copper dialuminide (I4/mcm), vacancy-mediated migration of iron, on Al's site, paired with a vacancy of Al by r²SCAN → m_Fe at the TS 2.71 μ_B, V_rel (saddle point) -1.7 Å3, minimum Fe-Cu distance at the transition state 2.53 Å, minimum Fe-Al distance at the transition state 2.54 Å
scandium trialuminide (Pm-3m), substitutional Fe on the Sc sublattice at an anti-phase boundary on (111), with a shift of 1/2[1-10] by r²SCAN → magnetic moment of the iron atom on the lattice site closest to the fault 2.67 μ_B, magnetic moment of Fe far from the fault 2.70 μ_B
nickel monoaluminide (Pm-3m), vacancy-mediated migration of iron, on Ni's site, paired with a vacancy of Ni by r²SCAN → m_Fe at the TS 1.44 μ_B, V_rel (saddle point) 4.0 Å3, minimum Fe-Al distance at the transition state 2.41 Å, minimum Fe-Ni distance at the transition state 2.85 Å
cadmium telluride (F-43m), iron on a cadmium site at a coherent twin boundary (CTB) on (111), a rotation twin, charge +1 by r²SCAN → magnetic moment of the iron atom on the lattice site closest to the fault 3.70 μ_B, magnetic moment of Fe far from the fault 3.70 μ_B
Zr (P63/mmc), Fe on Zr's site at the I2 stacking fault on (0001) by r²SCAN → magnetic moment of the iron atom on the lattice site closest to the fault 3.14 μ_B, magnetic moment of Fe far from the fault 3.18 μ_B
titanium nitride (Fm-3m), vacancy-mediated migration of iron, on Ti's site, paired with a vacancy of Ti by optB86b-vdW on r²SCAN geometries → m_Fe, lowest-energy state 2.86 μ_B
tungsten (Im-3m), W-site Fe at the energy barrier top for 1/2[1-11] shear on (110) by r²SCAN → magnetic moment of the iron atom on the lattice site closest to the fault 2.71 μ_B, magnetic moment of Fe far from the fault 2.72 μ_B